We ran PBEsol on nickel substituting for cobalt (Ni_{Co}) (site 2 of 2) in orthorhombic LaYCo4 (space group No. 47) (1 in 16) and found that its substitutional energy is -0.25 eV.